First-principles data

rMS-RPBEl gives the (110) surface of PtAg2Cu3 [Pmmm] (8.8 Å film) a density of states within about 0.2 eV of the Fermi level of 0.384 states/eV per atom.